{"compound": "zinc-blende silicon carbide", "system": "native silicon interstitial (Si_{i}), 3C polytype, charge +1, spin 1/2, about Cs symmetry, nucleus: C with 4 Si at 1.80 to 1.89 Å, 4.01 Å from the atom with the most spin", "method": "PBEsol on HSE06 geometries", "remark": "this charge is never the stable one; the state is in doubt", "isotropic HFCC for ¹³C [MHz]": 25.3, "¹³C anisotropic hyperfine parameter b (A∥ = a + 2b) [MHz]": 1.04, "spin density integrated over the atom's Voronoi cell [electrons]": 0.012}
{"compound": "diamond (carbon)", "system": "defect pair of substitutional nitrogen and a hydrogen interstitial (N_{C}–H_{i}), charge +1, spin 1/2, about C3v symmetry, nucleus: C with 4 C at 1.52 to 1.55 Å, 2.27 Å from the atom with the most spin, mean of 3 alike", "method": "PBEsol on HSE06 geometries", "isotropic HFCC for ¹³C [MHz]": 22.2, "¹³C anisotropic hyperfine parameter b (A∥ = a + 2b) [MHz]": 4.65, "spin density integrated over the atom's Voronoi cell [electrons]": 0.036}